{"formula": "hexagonal Y₃Cu₂", "sg": "P6₃/m", "case": "(112̄0)-plane biaxial strain: +3%, cell clamped out of plane", "xc": "DFT (PBEsol)", "density of electronic states g(E) within roughly 0.2 eV on either side of the Fermi level [states/eV per atom]": 1.159, "strain energy per atom [meV/atom]": 15.75, "average of the two in-plane principal stresses (tension taken as positive) [GPa]": 3.567}
{"formula": "orthorhombic NaH₂N", "case": "ε_[001] = +4.5%, uniaxial", "xc": "mBJ", "conduction-band effective mass [mₑ]": 0.64}
{"formula": "orthorhombic In₂TeP", "sg": "Imma", "xc": "r2SCAN+D3(BJ)", "density of electronic states g(E) within roughly 0.2 eV on either side of the Fermi level [states/eV per atom]": 0.195}
{"formula": "trigonal Sc₂Ge₂O₅", "sg": "P3̄m1", "xc": "rev-vdW-DF2", "formation energy [eV per atom]": -2.34}
{"formula": "In3GaTeSe3", "sg": "Cm", "case": "-1% uniaxial strain along [001]", "xc": "PBE+D3(BJ)", "mean atomic volume [Å³/atom]": 29.3}
{"formula": "monoclinic NaCu₇O₄", "sg": "C2/m", "xc": "MACE-MPA-0 (machine-learned potential)", "mean atomic volume [Å³/atom]": 14.0}
{"formula": "Fe2CoNi", "sg": "P4/mmm", "xc": "DFT (PBEsol)", "remark": "doubtful", "magnetic moment [Bohr magnetons per atom]": 1.94}
{"formula": "orthorhombic Hf₃ZrO₈", "sg": "Pmm2", "xc": "r2SCAN meta-GGA", "mean atomic volume [Å³/atom]": 11.1}